DFT results

crystal  case  method  remark  result
Ge(111) with one H bonded to every outermost Ge atom  etch step (*Ge)3GeBr + HF(g) → (*Ge)2GeBrF + *GeH (HF breaking the Ge-Ge back bond), 1.25 nm² surface cell  ωB97M-V//r2SCAN+rVV10  r2SCAN+rVV10 missed its lab check on barriers  energy barrier from the adsorbed state 2.48 eV; transition-state energy relative to the separated reactants 2.23 eV; reverse barrier 1.58 eV
α-cristobalite SiO₂(101) surface with a single-silanol density of 4.9 nm⁻²  reaction O-H* + Cu(hfac)2 → O-Cu(hfac)* + Hhfac (first ligand exchange), 1.63 nm² surface cell  ωB97M-V//r2SCAN+rVV10  r2SCAN+rVV10 missed its lab check on barriers; crowded by its periodic images; the saddle may be that of another motion  energy barrier measured from the adsorbed state 0.81 eV; transition-state energy relative to the separated reactants -0.56 eV; backward barrier from an intermediate 0.10 eV
β-Si₃N₄(0001) with surface group densities of 6.0 nm⁻² for NH₂ and 6.0 nm⁻² for NH  etch step (*N)2(*NH)SiF + HF(g) → (*N)2SiF2···*NH2 (HF adding across the Si-N back bond (to *NH); biaxially strained by +4%), 1.62 nm² surface cell  RPBE//r2SCAN+rVV10  r2SCAN+rVV10 missed its lab check on barriers; a higher saddle may lie on the way  activation energy E_a with respect to the adsorbed reactant state 1.52 eV
Si(100)-2×1 fully terminated by H–Si–Si–H dimers  reaction Si-H* + Zr(NMe2)4 → Si-NMe2* + ZrH(NMe2)3 (ligand's swap with surface hydrogen), 1.18 nm² supercell  HSE06-D3(BJ)//r2SCAN+rVV10  not checked against measurements  reaction barrier with respect to the adsorbed initial state 0.68 eV; transition-state energy relative to the separated reactants -0.14 eV; reverse activation energy relative to the adsorbed products 0.67 eV; overall barrier E_b (biggest climb from any state to a downstream state, up to and including desorption) 1.18 eV
otherwise uncovered (110) surface of InAs  reaction SH* → S* + H* (decomposition of an adsorbed fragment; the group's H moves to a surface As atom that is three or more bonds from its site, and its S atom bonds to a surface In atom that is two bonds from its site) at two bonded surface atoms (In-SH and As-H), 1.57 nm² surface cell  r2SCAN+rVV10  this method missed its lab check on barriers  ΔE‡ 0.92 eV; backward barrier from an intermediate 0.04 eV
bare Ti(0001)  reaction CoCp(CO)2 → Co(C5H5)(CO)* + CO* (dissociative adsorption), 1.19 nm² cell  r2SCAN+rVV10  this method missed its lab check on barriers; may bind too weakly, as it quenches the slab's magnetism in r2SCAN+rVV10; r2SCAN+rVV10's magnetism here may be an artefact  energy barrier measured from the adsorbed state 0.76 eV
MgCl₂(101̄4) facet  ligand transfer Cl* + Hacnac → acnac* + HCl (acnac = 4-iminopent-2-en-2-olate), which hands acnac to a top Mg atom (originally bonded to 5 Cl), 1.56 nm² surface cell  rev-vdW-DF2//r2SCAN+rVV10  r2SCAN+rVV10 missed its lab check on barriers  energy barrier from the adsorbed state 1.67 eV; transition-state energy relative to the separated reactants 0.29 eV; reverse activation energy from the adsorbed products 0.12 eV
clean GaAs (110) facet  reaction Ga(CH3)3(g) → Ga(CH3)2* + CH3* (dissociative adsorption; Ga(CH3)2 goes to the Bi atom and CH3 to the Ga atom) at two bonded surface atoms (bare Ga and bare Bi), 1.35 nm² surface cell  r2SCAN+rVV10  this method missed its lab check on barriers; a barrierless path may exist  energy barrier measured from the adsorbed state 0.19 eV; transition-state energy relative to the separated reactants -0.41 eV; reverse barrier 0.70 eV; overall kinetic barrier (largest cumulative energy climb between any state and a later one) 0.19 eV
clean InP (110) facet  reaction GeH4(g) → GeH3* + H* (dissociative adsorption; GeH3 goes to the In atom and H to the P atom) at two bonded surface atoms (bare In and bare P), 1.47 nm² surface cell  rev-vdW-DF2//r2SCAN+rVV10  r2SCAN+rVV10 missed its lab check on barriers  energy barrier measured from the adsorbed state 1.23 eV; transition-state energy relative to the separated reactants 0.92 eV; reverse barrier 1.27 eV; overall kinetic barrier (largest cumulative energy climb between any state and a later one) 1.23 eV
clean AlN(10-10)  reaction PH3(g) → PH2* + H* (dissociative adsorption; PH2 goes to the Al atom and H to the N atom) at two top atoms that face each other across a trough (bare Al and bare N), 1.23 nm² cell  r2SCAN+rVV10  this method missed its lab check on barriers  reaction barrier with respect to the adsorbed initial state 0.32 eV; transition-state energy relative to the separated reactants -0.84 eV; reverse barrier 1.01 eV
otherwise H-covered cubic SiC(001)-2×1 (3C polytype)  reaction C2H2(g) → C2H2* (addition to dangling bonds; one C atom bonds to the bare site) at a bare Si atom, H on an adjacent Si, 1.52 nm² surface cell  RPBE//r2SCAN+rVV10  r2SCAN+rVV10 missed its lab check on barriers  energy barrier measured from the adsorbed state 0.21 eV; transition-state energy relative to the separated reactants 0.30 eV; reverse barrier 0.76 eV; overall kinetic barrier (largest cumulative energy climb between any state and a later one) 0.30 eV
clean Al(111)  reaction OH* → O* + H* (ligand's decomposition on a metal; following H2O → OH* + H), 1.10 nm² surface cell  rev-vdW-DF2//r2SCAN+rVV10  not checked against measurements  ΔE‡ 0.79 eV; reverse barrier 1.32 eV
Si₀.₅Ge₀.₅(100)-(2×1) surface, each dimer atom capped by one Cl  etch step Cl2(g) → Cl (held as an anion, near the surface but with no covalent bond to it) + Cl (on the site's own Ge and its neighbour Si), with the surface's Ge-Si (the named bond) parted (the first reaction of Cl2 near the Ge-Si dimer bond of (*Si)2(*SiCl)GeCl), near the site: one Si atom starts bonded to Cl at 2.04, Ge at 2.38, Ge at 2.39, Ge at 2.46 Å, 1.22 nm² cell  HSE06-D3(BJ)//r2SCAN+rVV10  r2SCAN+rVV10 missed its lab check on barriers; another bond may react more easily; one random arrangement of the alloy  energy barrier from the adsorbed state 0.69 eV; transition-state energy relative to the separated reactants 0.48 eV; reverse barrier 0.50 eV; overall barrier height, max(E_j − E_i) for state j after state i 0.69 eV
amorphous InGaZnO₄ with an areal OH density of 6.9 groups/nm²  reaction O-MoF5* + H2O → O-MoF4(OH)* + HF (co-reactant's ligand exchange; following O-H* + MoF6 → O-MoF5* + HF; the grafted Mo is bonded to one O and one OH of the surface), 1.16 nm² surface cell  r2SCAN+rVV10  this method missed its lab check on barriers; a higher saddle may lie on the way; one patch of a glass that a learned potential made; the saddle may be that of another motion  energy barrier measured from the adsorbed state 0.76 eV; transition-state energy relative to the separated reactants -0.28 eV; reverse activation energy from the adsorbed products 0.36 eV; max(E_j − E_i) over all states i and later states j of the reaction path, including the desorbed state 1.25 eV
fluorinated bixbyite In₂O₃(111), F areal density 3.4 × 10¹⁴ cm⁻²  ligand transfer F* + AlH(CH3)2 → H* + AlF(CH3)2, which hands H to a top In atom (originally bonded to 3 O and 3 F), 1.78 nm² surface cell  ωB97M-V//r2SCAN+rVV10  r2SCAN+rVV10 missed its lab check on barriers; a higher saddle may lie on the way; a lower path may exist; the barrier may be largely the molecule's release from another site; the reagent may bind far more strongly at the surface's O  energy barrier from the adsorbed state 1.19 eV; largest cumulative energy rise from any state to a later one on the reaction and desorption pathway 2.16 eV